Calculated properties

When LaMg2Sb2 (P-3m1) is calculated with r²SCAN+rVV10, the number of electrons in occupied 5p states per Sb atom is 4.5 and the band center ε_5p − E$_F$ of occupied Sb states is -3.42 eV.
When Ba$_5$YTe$_6$ (C2/m) is calculated with r²SCAN+rVV10, the number of electrons in occupied 5p states per Ba atom is 6.0, the band center ε_5p − E$_F$ of occupied Ba states is -14.68 eV, the number of electrons in occupied 4d states per Y atom is 1.9, the number of electrons in occupied 5s states per Te atom is 1.8, the band center ε_5s − E$_F$ of occupied Te states is -11.72 eV and the number of electrons in occupied 5p states per Te atom is 5.3.
When Tl₅AsBr₈ (F4̄3m, No. 216) is calculated with r²SCAN+rVV10, the number of electrons in occupied 6s states per Tl atom is 1.9, the centre of gravity of the occupied Tl 6s states with respect to the top of the valence band is -3.81 eV, the number of electrons in occupied 6p states per Tl atom is 0.8, the number of electrons in occupied 4s states per As atom is 2.0, the centre of gravity of the occupied As 4s states with respect to the top of the valence band is -10.33 eV and the number of electrons in occupied 4p states per As atom is 2.4.
When BaPdWO6 (P312) is calculated with r2SCAN, the number of electrons in occupied 5p states per Ba atom is 5.9, the centre of gravity of the occupied Ba 5p states with respect to the top of the valence band is -10.60 eV, the number of electrons in occupied 4d states per Pd atom is 7.8, the centre of gravity of the occupied Pd 4d states with respect to the top of the valence band is -3.59 eV, the number of electrons in occupied 5d states per W atom is 3.0 and the centre of gravity of the occupied W 5d states with respect to the top of the valence band is -4.60 eV.